Crystal, Symmetry, System, Functional, Remark, Result
Al2 C2 Cr1 Nb3, #156, "neutral Al-on-Nb antisite (site 3 of 3), supercell of 32 atoms", r2SCAN, -, density of states within about 0.4 eV of the Fermi level 0.431 states/eV per atom
Cd3 S4 Te2 Zn3, #156, "neutral S-site vacancy (site 2 of 4), 36-atom simulation cell, with respect to the elemental phases", PBEsol, -, defect formation energy 3.02 eV
Ge1 P1 Ru2 Y1, #107, "Cu substitutional on Ru, 1 in every 10 substituted", MACE-MPA-0 (machine-learned potential), -, substitution energy 1.13 eV
Mg2MnNi3, P63/mmc, "neutral Mn vacancy, 36-atom cell", r2SCAN, -, mean outward shift of the defect site's first shell of neighbours -0.011 Å; largest shift of a host atom 0.052 Å
N4 Nb2 Ti1 Zr1 (112̄0) surface, #156, 7.5 Å slab, HSE06, doubtful: it includes the strain energy of another functional's geometry, surface energy 2.62 J/m²
Co1 Ga3 Sc3 Sn2 (101̄0) surface, #189, 12.0 Å slab, r2SCAN, -, calculated band gap 0.00 eV
Ag1 Sr2 (101) surface, #140, 7.9 Å slab, r2SCAN+SOC, -, density of states within about 0.2 eV of the Fermi level 0.717 states/eV per atom
Y3Cu, P4/mmm, "(110) surface, 12.2 Å film", PBEsol, -, density of states within about 0.2 eV of the Fermi level 1.483 states/eV per atom